Simulation summary

O vacancy plus added NH near the interface between amorphous SiO₂ and the amorphous InGaZnO₄ beneath it, 1.2 Å into the amorphous InGaZnO4 from interface 2 / TASK (remark: one site in one model; one charge is only metastable; the glass itself may hold the carrier; the same calculation in HSE06 missed its lab check) / transition level above valence band of amorphous InGaZnO4 (+1/0) -0.72 eV